Calculated properties

Within r2SCAN molecular dynamics, one impact of a neutral 50 eV Ar atom on free sheet of graphene (incident along the normal, on a line that passes 1.10 Å from C at the top and 1.11 Å from C at the top, slab at 0 K, depths below the host's highest atom, negative above it) (remark: one trajectory, not a mean) is found to have a slab kinetic energy at 0.8 fs of 0.00 eV, a slab kinetic energy at 5 fs of 0.00 eV, a slab kinetic energy at 9.2 fs of 0.05 eV, a slab kinetic energy at 13.5 fs of 1.13 eV, a slab kinetic energy at 16.3 fs of 3.75 eV and a slab kinetic energy at 19.4 fs of 8.22 eV. Within r2SCAN molecular dynamics, one impact of a neutral 25 eV Ar atom on α-Al2O3(0001) hydroxylated to 15.3 bridging OH per nm² (incident along the surface normal, on a trajectory passing 1.44 Å from the H atom 0.8 Å above the top and 0.95 Å from the O atom at the top, substrate at 0 K, depth measured down from the topmost host atom, negative above it) (remark: the total energy wasn't well conserved; one trajectory, not a mean) is found to have a slab kinetic energy at 265.1 fs of 6.41 eV. Within r2SCAN molecular dynamics, one impact of a neutral 25 eV Ar atom on H/Si(110) with one H atop every surface Si atom (incident along the surface normal, on a trajectory passing 1.30 Å from the H atom 1.2 Å above the top and 1.31 Å from the Si atom at the top, substrate at 0 K, depth measured down from the topmost host atom, negative above it) (remark: one trajectory, not a mean) is found to have a slab kinetic energy at 1.2 fs of 0.00 eV, a slab kinetic energy at 7.1 fs of 0.00 eV, a slab kinetic energy at 13.1 fs of 0.10 eV, a slab kinetic energy at 19.2 fs of 0.74 eV, a slab kinetic energy at 25.9 fs of 0.85 eV and a slab kinetic energy at 34.1 fs of 2.87 eV. One impact of a neutral 25 eV Kr atom on reconstructed F-terminated amorphous SiO2 (θ = 0° from the surface normal, impact parameter b = 0.56 Å (F, depth 1.4 Å) and 0.92 Å (Si, depth 2.3 Å), T_slab = 0 K, depth = 0 at the topmost host atom, negative above) was studied in r2SCAN molecular dynamics (remark: the total energy wasn't well conserved; one trajectory, not a mean; a learned potential made the glass), where its slab kinetic energy at 78.2 fs equals 8.12 eV, its slab kinetic energy at 144.3 fs equals 8.78 eV, its slab kinetic energy at 257.7 fs equals 7.16 eV, its slab kinetic energy at 350.1 fs equals 5.10 eV, its slab kinetic energy at 410.1 fs equals 4.77 eV and its slab kinetic energy at 452.1 fs equals 4.43 eV. Within r2SCAN molecular dynamics, one impact of a neutral 50 eV Ar atom on half-monolayer O on Mo(110), (2×1) structure with O in threefold-coordinated hollow sites (normally incident, offset 0.1 Å from the centre of the widest interatomic gap at the top, straight-line path 1.57 Å from one Mo 0.1 Å below the top and 1.60 Å from a second Mo 0.1 Å below the top, T_s = 0 K, depth positive into the host from its highest atom, negative above) (remark: one trajectory, not a mean) is found to have a slab kinetic energy at 132 fs of 8.59 eV, a slab kinetic energy at 173.6 fs of 13.10 eV and a slab kinetic energy at 383.6 fs of 9.44 eV. One impact of a neutral 25 eV Ar atom on restructured bare β-Si3N4(0001) surface (θ = 0° from the surface normal, impact parameter b = 0.67 Å (N, depth 0.5 Å) and 1.64 Å (Si, depth 0.9 Å), T_slab = 0 K, depth = 0 at the topmost host atom, negative above) was studied in r2SCAN molecular dynamics (remark: one trajectory, not a mean), where its slab kinetic energy at 1.2 fs equals 0.00 eV, its slab kinetic energy at 7.1 fs equals 0.00 eV, its slab kinetic energy at 13.1 fs equals 0.09 eV, its slab kinetic energy at 19.7 fs equals 2.16 eV, its slab kinetic energy at 21.2 fs equals 3.29 eV and its slab kinetic energy at 29.4 fs equals 8.22 eV.